DFT results

According to r2SCAN, the (10-1) surface of Hf4Zr2N5 (C2/m) (slab: large) has an adsorption energy of CO by r2SCAN of -3.95 eV.
At the r2SCAN level, Zr$_2$NbC$_3$(10$\bar{1}$2) (P$\bar{3}$m1, trigonal) (slab: large) shows an adsorption energy of CO by r2SCAN of -1.454 eV.
At the r2SCAN level, MnP-type PdSi(111) (Pnma, orthorhombic) (slab: large) shows an adsorption energy of CO by r2SCAN of -1.184 eV.
At the r2SCAN level, the (0001) surface of HfTaGaC (P-3m1) shows an adsorption energy of CO by r2SCAN of -3.188 eV.